r²SCAN gives interstitial C solute at the 48.9° asymmetric Σ51 GB, (1 -4 0)/(-10 -2 7), in bcc Mo (position 104 in the MLIP stability order of 123 sites (most stable = 1), coverage of 0.81 solute atoms per nm²) (remark: not checked against measurements) a segregation energy from its most stable site in bulk Mo (negative if bound) of -0.18 eV.